1. CH3NCH2* → CH3NCH* + H* on Ni(111): r2SCAN+rVV10//rev-vdW-DF2 (remark: the same calculation in rev-vdW-DF2 missed its lab check) ETS − EIS, with the adsorbed reactant as initial state 0.16 eV, transition-state energy relative to the gas-phase reactant -1.35 eV
2. GaAl3P4 in P-43m, O at an interstitial site, alloy with ordered site occupancies: r2SCAN with HSE06 band edges (remark: a lower state may be missing) ε(0/-2) − Ev 1.64 eV, Ec − ε(0/-2) 0.67 eV
3. 4H-silicon carbide, complex formed by the Si vacancy and a C-on-Si antisite, ground-state structure at each charge state q: DFT-r2SCAN (remark: the spin is unsure; its two charges lie on unlike sites or axes; not checked against measurements) ε(0/-1) − Ev 1.06 eV, pressure coefficient of the (0/-1) transition level relative to the valence band maximum -1 meV/GPa, pressure coefficient of the depth of the (0/-1) charge transition level below the conduction band edge 3 meV/GPa
4. amorphous InZnO_x (In/Zn = 2/1), In atom (bonded to 5 O; 3.83 Å from the defect) at interstitial H (charge -1; as H on metal; nearest metals In at 1.8 Å, In at 1.9 Å, In at 3.0 Å, In at 3.4 Å and Zn at 3.7 Å): HSE06 on r2SCAN geometries (remark: such values missed their lab check, which had only other elements; a learned potential made the glass; usually not the lowest form at this charge; includes a lasting rearrangement of the glass) C_Q (e²qQ/h) of ¹¹⁵In -202 MHz
5. F-covered monoclinic HfO2(-111), 18.3 F atoms/nm², ligand transfer F* + TiCl4 → Cl* + TiFCl3, which hands Cl to a top Hf atom (originally bonded to 5 F and 3 O; already with 2 Cl in place of as many F; already 2.8 Å from its original site), A = 1.31 nm² per surface cell: HSE06-D3(BJ)//r2SCAN+rVV10 (remark: r2SCAN+rVV10 missed its lab check on barriers; a higher saddle may lie on the way; a ligand has nearly transferred in the adsorbed state; a lower path may exist; a more strongly bound state lies off this path; includes a rearrangement after desorption; the barrier may be largely the molecule's release from another site; the starting surface has a lower form; the surface is metastable, as it has a lower form) overall barrier including desorption (largest rise from any state to a later one) 1.54 eV
6. MoOBr2_ads → MoOBr_ads + Br_ads on silicon-terminated Mo5Si3(110): r2SCAN+rVV10//rev-vdW-DF2 (remark: this method puts whole depositions too far uphill) reaction energy with each species adsorbed separately -0.07 eV
7. one-layer WSe2, etch step O3(g) → O (on 1 Se) + O2 (near the surface, with no covalent bond to it) (O3 breaking its O-O bond), A = 1.51 nm² per surface cell: rev-vdW-DF2//r2SCAN+rVV10 (remark: not checked against measurements; its electronic state is in doubt) energy of the product relative to the separated reactants -1.02 eV
8. SiH3SiH2/TaSi2(10-12) (Si termination, CH3 precoverage 7.9 nm⁻²), lateral cell area: 1.53 nm²: rev-vdW-DF2 (remark: the surface itself rearranges; the layer rearranges into a higher form than its reference, and a lower one may exist; an adsorbed state may be short-lived; the layer has a lower arrangement that the search missed) net adsorbate charge (Bader partitioning of the electron density) -0.52 e, work-function difference between the surface with and without the adsorbate 0.07 eV, largest harmonic frequency of the adsorbed species 2137 cm^-1